Q: What does DFT-r2SCAN give for In3AlGeO8 in Cm?
A: The static dielectric constant is 12.8.

Q: What does DFT-HSE06 give for ZrMg2O4 in C2/m?
A: The calculated smallest direct gap is 5.580 eV.